Simulation summary

Calculations on CaRh₃Ga₂ (P6/mmm) with DFT-r2SCAN yield a net spin moment of 0.0 μB per atom.
Calculations on CaMg₃Al₂Te₇ (P1) with DFT-r2SCAN yield a net spin moment of 0.0 μB per atom.
With DFT-r2SCAN, we obtain for ReOsB₄ (P-6m2) a net spin moment of 0.0 μB per atom.
With DFT-r2SCAN, we obtain for BaLa₄Si₃O₁₃ (P-6) a net spin moment of 0.0 μB per atom.
With DFT-r2SCAN, we obtain for Nd₄Cd₁₅S₂₁ (P31m) (remark: 4f moments left out) a net spin moment of 0.0 μB per atom.
With DFT-r2SCAN, we obtain for CuAu-ordered copper gallium diselenide a net spin moment of 0.0 μB per atom.
Calculations on Gd2MoO6 (C2/c) with DFT-r2SCAN (remark: the magnetic order is undecided) yield a net spin moment of 0.0 μB per atom.
With r2SCANh, we obtain for Co₃TiO₈ (P2₁/c) (remark: the magnetic order is undecided) a net spin moment of 0.2 μB per atom.